First-principles data

Sr2AuGe2 [C2/m]
functional: DFT (r2SCAN)
shear modulus G: 29 GPa
Young's modulus of elasticity: 73 GPa

Be2Ge2As3P [C2]
functional: DFT (r2SCAN)
shear modulus G: 61 GPa
Young's modulus of elasticity: 147 GPa

hexagonal dilithium peroxide
functional: DFT (r2SCAN)
formation energy: -1.53 eV per atom
experiment: formation enthalpy -151.2 kcal/mol, or -1.639 eV/atom (298 K)

tetragonal PdTeI [P4$_2$/mmc]
functional: r2SCAN+rVV10
net magnetization: 0.00 μ_B/atom

hexagonal Hg$_3$Mg$_3$Sc$_2$ [P6$_3$/mcm]
functional: DFT (r2SCAN)
volume per atom: 22.6 Å³ per atom

WMoO4 [P-1]
functional: r2SCAN+rVV10
net magnetization: 0.00 μ_B/atom

tetragonal Ti$_6$ON$_2$ [P4$_2$/mnm], (210) facet
functional: r2SCAN+rVV10
work function Φ: 4.04 eV

B2 AlPd [Pm-3m], (211) facet
functional: DFT (r2SCAN)
surface energy σ: 1.54 J/m2